Computed values

At the DFT (r2SCAN) level, a neutral interstitial nitrogen atom in Cu2 O8 Sr5 [I4/mmm] (vs. pure elements, 45 atoms/cell) shows a formation energy of 2.92 eV. According to r2SCAN+D3(BJ)-ATM+SOC, a substitutional tin impurity at the aluminum site (3-fold site) in Al5 Ba1 In1 Sr4 [P-6m2] (substitution level 1/20) has a substitution energy of -0.94 eV.